VCo₄Ni₃Si₄ (Pm)
functional: r2SCAN
density of states within about 0.4 eV of the Fermi level: 0.780 states/eV per atom

Li₂PtSb (F4̄3m), substitutional Pb impurity at the Sb site (Pb_Sb), 1 in 8
functional: PBE
density of states within about 0.4 eV of the Fermi level: 0.304 states/eV per atom

Ti₂CSn MAX phase (P6₃/mmc), substitutional Nb impurity at the Ti site (Nb_Ti), under +1.6% of biaxial strain in the (0001) plane (on the ordered crystal's own axes), 1 in 16
functional: r2SCAN
density of states within about 0.4 eV of the Fermi level: 0.489 states/eV per atom

HfTaTe₄ (P3̄m1), substitutional Bi impurity at the Hf site (Bi_Hf), 1 in 4
functional: PBE+D3(BJ)
density of states within about 0.4 eV of the Fermi level: 0.479 states/eV per atom

CoNiPtSi₆ (Imm2)
functional: PBE
density of states within about 0.4 eV of the Fermi level: 0.190 states/eV per atom
energy of mixing from CoNi2Si6 and CoPt2Si6 in the Immm structure: 12.29 meV/atom

LaCu₂Sn₂ (P4/nmm)
functional: r2SCAN
density of states within about 0.4 eV of the Fermi level: 0.345 states/eV per atom

Li3TlTe3 (Pm-3m), Mg substituting for Tl, 1 in 8
functional: optB88-vdW
remark: doubtful
density of states within about 0.4 eV of the Fermi level: 0.422 states/eV per atom

MgCu2-type LuAl₂, substitutional Ca impurity at the Lu site (Ca_Lu), 1 in 8
functional: PBEsol
density of states within about 0.4 eV of the Fermi level: 0.495 states/eV per atom

bcc Fe, neutral H interstitial (Hᵢ), 32-atom cell
functional: PBEsol
density of states within about 0.4 eV of the Fermi level: 0.892 states/eV per atom
spin polarisation near the Fermi level: 32.87 %
net spin moment of the cell: 67.86 μB
largest spin moment on one atom: 2.166 μB

ordered Hf₀.₇₅Zr₀.₂₅N (I4/mmm), substitutional C impurity at the N site (C_N) (next to 5 Hf and 1 Zr), 25% C
functional: RPBE
density of states within about 0.4 eV of the Fermi level: 0.268 states/eV per atom

NaSnBi₂ (P4/mmm)
functional: WC
density of states within about 0.4 eV of the Fermi level: 0.479 states/eV per atom

W₂RuIrO₈ (Cmm2), neutral Ir-on-W antisite (Ir_W) (site 2 of 2), 24-atom cell
functional: PBEsol
remark: doubtful: the average over energy may be far from the value at the Fermi level itself, and can even change the other way
density of states within about 0.4 eV of the Fermi level: 0.304 states/eV per atom

Ge-IV
functional: PBEsol
density of states within about 0.4 eV of the Fermi level: 0.245 states/eV per atom

NbPt2Si3 (Pmc21), Hf substituting for Nb, 1 in 4
functional: optB88-vdW
density of states within about 0.4 eV of the Fermi level: 0.336 states/eV per atom

layered LiTiO₂, substitutional Cl impurity at the O site (Cl_O), 1 in 14
functional: PBEsol
density of states within about 0.4 eV of the Fermi level: 0.372 states/eV per atom

YRu₃B₂ (P6/mmm), neutral Ru vacancy defect (Vac_Ru), 36-atom cell
functional: r2SCAN
density of states within about 0.4 eV of the Fermi level: 0.599 states/eV per atom